According to WC, Ga at the Sn position in D019 Ti3Sn (1-in-6 replacement) has a D(E) averaged from about 0.4 eV below to about 0.4 eV above E_F of 1.208 states/eV per atom.

According to optB86b-vdW, Ta5Ni4P4 (P-1) has a D(E) averaged from about 0.4 eV below to about 0.4 eV above E_F of 0.404 states/eV per atom.

According to LDA, a neutral native Ga interstitial in Ga2Sn2Bi (I4/mmm) (25-atom host supercell) has a D(E) averaged from about 0.4 eV below to about 0.4 eV above E_F of 0.465 states/eV per atom.

At the HSE12 level, a neutral B interstitial in La2Rh3Ge (R-3m) (24-atom cell) shows a D(E) averaged from about 0.4 eV below to about 0.4 eV above E_F of 0.354 states/eV per atom.

At the HSEsol level, In substituting for Mg in MgAg4Al2 (R-3m) (1 in 4) shows a D(E) averaged from about 0.4 eV below to about 0.4 eV above E_F of 0.237 states/eV per atom.

At the GAM level, vanadium at the Mn position in Hf2MnFeIr2Al2 (P-4m2) (1-in-4 replacement) shows a D(E) averaged from about 0.4 eV below to about 0.4 eV above E_F of 0.857 states/eV per atom, a spin polarization around the Fermi energy of -30.17 %, a total spin moment per cell of 18.19 Bohr magnetons and a largest local magnetic moment (spin contribution) of 3.658 Bohr magnetons.

According to LDA, a neutral Sn antisite on the Rh site (10-fold site) in Rh5Sn7 (I4mm) (36-atom host supercell) has a D(E) averaged from about 0.4 eV below to about 0.4 eV above E_F of 0.364 states/eV per atom.

At the MS1 level, Ta substituting for Zr in ZrNbW4 (F-43m) (1 in 4) shows a D(E) averaged from about 0.4 eV below to about 0.4 eV above E_F of 0.695 states/eV per atom.

At the PBEsol level, Cd at the Ag position (site 13 of 17) in Ag17Cu3 (P1) (1-in-34 replacement) shows a D(E) averaged from about 0.4 eV below to about 0.4 eV above E_F of 0.254 states/eV per atom.

According to r2SCAN, Ta5Sb (P2/m) has a D(E) averaged from about 0.4 eV below to about 0.4 eV above E_F of 0.633 states/eV per atom.

According to HSE06, a neutral Ti vacancy (site 3 of 5) in HfTi5V2N4 (Pm) (36-atom cell) has a D(E) averaged from about 0.4 eV below to about 0.4 eV above E_F of 0.392 states/eV per atom.

According to PBEsol, Pb substituting for Al in B2 IrAl (Pm-3m) (3.12% Pb) has a D(E) averaged from about 0.4 eV below to about 0.4 eV above E_F of 0.426 states/eV per atom.